{"compound": "isolated slab with 6 metal-atom layers built from bulk ferroelectric Pca21 Hf0.5Zr0.5O2 in the (001) orientation", "system": "polar axis c, Hf and Zr in alternate planes, 1×2 cell, with 2 × (OH⁻ added on the positive face and H⁺ added on the negative face), doped with 2 Ga for Hf and 1 O vacancy per 53 Å² cell, dopants in the outermost cation layer at the polarization's negative face", "method": "LDA on r²SCAN+rVV10 geometries", "remark": "the same calculation in r2SCAN+rVV10 missed its lab check; includes a lasting rearrangement of the host; the doped film is only metastable with the dopants in the middle; includes a lasting rearrangement of the host with the dopants in the middle; includes a rearrangement of a face with the dopants in the middle", "E_seg(Ga) vs. slab center, negative means segregation is favored [eV per Ga]": -0.887}